DFT results

Task: estimate the DFT-r2SCAN result for a neutral S-site vacancy in AgS₂ in Pa-3, cubic (24-atom supercell).
Answer: mean outward displacement of first-shell atoms from the defect site 0.007 angstrom and maximum host-atom displacement 0.158 angstrom

Task: estimate the DFT-r2SCAN result for a neutral Sr-on-La antisite in SrLaGe₄ in I-4m2, tetragonal (30-atom supercell).
Answer: mean outward displacement of first-shell atoms from the defect site 0.023 angstrom and maximum host-atom displacement 0.044 angstrom

Task: estimate the DFT-r2SCAN result for a neutral Ga-on-Rh antisite in TaRhCuGa in F-43m, cubic (32-atom supercell).
Answer: mean outward displacement of first-shell atoms from the defect site 0.056 angstrom and maximum host-atom displacement 0.057 angstrom

Q: What does DFT-r2SCAN give for a neutral Ge-on-Mo antisite (site 2 of 3) in Nb₆Mo₅Ge in C2/m, monoclinic (24-atom supercell)?
A: The mean outward displacement of first-shell atoms from the defect site is 0.050 angstrom and the maximum host-atom displacement is 0.092 angstrom.

Q: What does DFT-r2SCAN give for a neutral W-on-Ni antisite in WNi2 in P6/mmm (36-atom cell)?
A: The mean outward displacement of first-shell atoms from the defect site is 0.062 angstrom and the maximum host-atom displacement is 0.124 angstrom.

Q: What does DFT-r2SCAN give for a neutral Se-site vacancy (next to 2 Cu and 2 Pd) in PdCu₂Se₄ in Imma, orthorhombic (28-atom supercell)?
A: The mean outward displacement of first-shell atoms from the defect site is 0.512 angstrom and the maximum host-atom displacement is 1.766 angstrom.

Q: What does DFT-r2SCAN give for a neutral Ga-on-In antisite (next to 4 As) in In₂Ga₅As₆Sb in R3m, rhombohedral (42-atom supercell)?
A: The mean outward displacement of first-shell atoms from the defect site is -0.138 angstrom and the maximum host-atom displacement is 0.156 angstrom.

Task: estimate the DFT-r2SCAN result for a neutral Zr-on-Sc antisite (6-fold site) in Sc2Zr3Zn2 in R3m (28-atom cell).
Answer: mean outward displacement of first-shell atoms from the defect site 0.002 angstrom and maximum host-atom displacement 0.063 angstrom

Q: What does DFT-r2SCAN give for a neutral Ni-on-Pd antisite (next to 4 Ni, 4 Pd and 4 Sn) in Pd₃Ni₃Sn₂ in Pmmm, orthorhombic (32-atom supercell)?
A: The mean outward displacement of first-shell atoms from the defect site is -0.044 angstrom and the maximum host-atom displacement is 0.050 angstrom.

Task: estimate the DFT-r2SCAN result for a neutral As-site vacancy (site 2 of 3) in Ga₃AlNAs₃ in Pmm2, orthorhombic (32-atom supercell).
Answer: mean outward displacement of first-shell atoms from the defect site -0.157 angstrom and maximum host-atom displacement 0.442 angstrom

Task: estimate the DFT-r2SCAN result for a neutral Na-on-Zr antisite in Na2MgZrSe4 in P2/m (32-atom cell).
Answer: mean outward displacement of first-shell atoms from the defect site 0.187 angstrom and maximum host-atom displacement 0.213 angstrom

Task: estimate the DFT-r2SCAN result for a neutral B-site vacancy (site 2 of 3) in InB₃N₄ in P3m1, trigonal (32-atom supercell).
Answer: mean outward displacement of first-shell atoms from the defect site 0.167 angstrom and maximum host-atom displacement 0.176 angstrom

Q: What does DFT-r2SCAN give for a neutral Cd vacancy in MgCdZn2O4 in Cmmm (32-atom cell)?
A: The mean outward displacement of first-shell atoms from the defect site is 0.056 angstrom and the maximum host-atom displacement is 0.134 angstrom.

Task: estimate the DFT-r2SCAN result for a neutral Zn-site vacancy in Mg₃ZnO₄ in C2/m, monoclinic (32-atom supercell).
Answer: mean outward displacement of first-shell atoms from the defect site 0.120 angstrom and maximum host-atom displacement 0.161 angstrom

Task: estimate the DFT-r2SCAN result for a neutral Zn-on-Hf antisite (13-fold site) in Hf₃Pt₂PdZnIn₂ in Cm, monoclinic (27-atom supercell).
Answer: mean outward displacement of first-shell atoms from the defect site 0.013 angstrom and maximum host-atom displacement 0.181 angstrom

Task: estimate the DFT-r2SCAN result for a neutral Ag-on-Zr antisite in ZrAg₃S₄ in P-43m, cubic (32-atom supercell).
Answer: mean outward displacement of first-shell atoms from the defect site 0.037 angstrom and maximum host-atom displacement 0.087 angstrom

Q: What does DFT-r2SCAN give for a neutral Te vacancy (site 4 of 6) in Cd4Zn3SeTe6 in R3m (42-atom cell)?
A: The mean outward displacement of first-shell atoms from the defect site is -0.326 angstrom and the maximum host-atom displacement is 1.110 angstrom.

Q: What does DFT-r2SCAN give for a neutral Mn-on-Fe antisite in Hf₂Mn₃Fe in R-3m, rhombohedral (24-atom supercell) (remark: doubtful)?
A: The mean outward displacement of first-shell atoms from the defect site is -0.001 angstrom and the maximum host-atom displacement is 0.040 angstrom.

Task: estimate the DFT-PBEsol result for a neutral Ga-site vacancy (site 2 of 3) in Ir₆CoGa₅ in Immm, orthorhombic (24-atom supercell).
Answer: mean outward displacement of first-shell atoms from the defect site 0.047 angstrom and maximum host-atom displacement 0.112 angstrom

Q: What does DFT-r2SCAN give for a neutral Ba-site vacancy (site 1 of 2) in Ba₃ZrTa₂O₉ in P4/mmm, tetragonal (30-atom supercell)?
A: The mean outward displacement of first-shell atoms from the defect site is 0.061 angstrom and the maximum host-atom displacement is 0.143 angstrom.

Q: What does DFT-r2SCAN give for a neutral Ga-on-Co antisite in BaCo₂Ga₉ in P6/mmm, hexagonal (24-atom supercell)?
A: The mean outward displacement of first-shell atoms from the defect site is 0.061 angstrom and the maximum host-atom displacement is 0.146 angstrom.

Task: estimate the DFT-r2SCAN result for a neutral Sn-site vacancy in Ca₂SnS₄ in Pbam, orthorhombic (28-atom supercell).
Answer: mean outward displacement of first-shell atoms from the defect site 0.184 angstrom and maximum host-atom displacement 0.298 angstrom

Q: What does DFT-r2SCAN give for a neutral Zn-on-Ir antisite in IrAg2Zn5 in C2/m (32-atom cell)?
A: The mean outward displacement of first-shell atoms from the defect site is 0.027 angstrom and the maximum host-atom displacement is 0.059 angstrom.

Task: estimate the DFT-r2SCAN result for a neutral Sc vacancy (site 1 of 2) in Sc4SnC2Se in P-6m2 (32-atom cell).
Answer: mean outward displacement of first-shell atoms from the defect site 0.156 angstrom and maximum host-atom displacement 0.160 angstrom